Simulation summary

SiC [R3m], In substituting for Si, under +2% of biaxial strain in the (111) plane, 1 in 16 by GGA-PBEsol -> theoretical width of the largest electronic gap close to E_F 1.161 eV, theoretical highest occupied to lowest unoccupied eigenvalue gap 0.000 eV [expt.: undoped SiC (phase not stated): band gap = 2.86 eV (298 K, one of two polymorphs)]
TiAs [P63/mmc], (11-20) surface, 7.3 Å film by GGA-PBE -> surface energy 1.31 J m-2
Ca2TiRuO6 [P4/mmm] by SevenNet-l3i5 (machine-learned potential) -> formation energy per atom -2.38 eV atom⁻¹
spinel ZnCo2S4, neutral cobalt self-interstitial, 28-atom cell, from the pure elements by revPBE (remark: doubtful: it includes the strain energy of another functional's geometry) -> energy of formation 2.26 eV